First-principles data

When Os₂ZrSi₂ [P4/nmm] is calculated with r2SCAN meta-GGA, the formation energy per atom is -0.53 eV/atom.